DFT results

the gas-phase reaction In(dmap)3 + H2O → In(OH)(dmap)2 + Hdmap (dmap: 1-dimethylamino-2-propoxo) was studied in PBE0-D3(BJ) (remark: not checked against measurements), where its reaction enthalpy at 298 K equals 14.5 kJ/mol and its reaction entropy at 298 K and 1 bar equals 70 J/(mol K).

Within PBE0-D3(BJ)//ωB97X-D3(BJ), the gas-phase protolysis SiH2I2 + CH3OH → SiH2IOCH3 + HI is found to have a reaction enthalpy at 298 K of -17.8 kJ/mol.

Within CCSD(T)//PBE0-D3(BJ), the gas-phase reaction Pt(CH2CHCH2)2 → Pt(CH2CHCH2) + CH2CHCH2 (remark: not checked against measurements; the program warned about an electronic state) is found to have a reaction enthalpy at 298 K of 399.4 kJ/mol.

the exchange reaction PtCl2(CO)2(g) + Zn(C2H5)2(g) → Pt(C2H5)Cl(CO)2(g) + Zn(C2H5)Cl(g) was studied in PW6B95-D3(BJ)//ωB97X-D3(BJ) (remark: not checked against measurements), where its reaction enthalpy at 298 K equals -110.0 kJ/mol.

the gas-phase reaction SiCl4 → SiCl3 + Cl was studied in RPBE//PBE0-D3(BJ), where its reaction enthalpy at 298 K equals 405.8 kJ/mol.

Within ωB97M-V//PBE0-D3(BJ), the gas-phase reaction Ir(CH2CHCH2)(CO)3 → Ir(CH2CHCH2)(CO)2 + CO (remark: not checked against measurements) is found to have a reaction enthalpy at 298 K of 64.5 kJ/mol.

the gas-phase insertion reaction of SiCl2 with BBr3 giving BBr2SiBrCl2 was studied in CCSD(T)//ωB97X-D3(BJ), where its reaction enthalpy at 298 K equals -156.3 kJ/mol.

the gas-phase reaction MgMe2 + NH3 → MgMe(NH2) + CH4 was studied in ωB97M(2)//PBE0-D3(BJ) (remark: not checked against measurements), where its reaction enthalpy at 298 K equals -75.3 kJ/mol.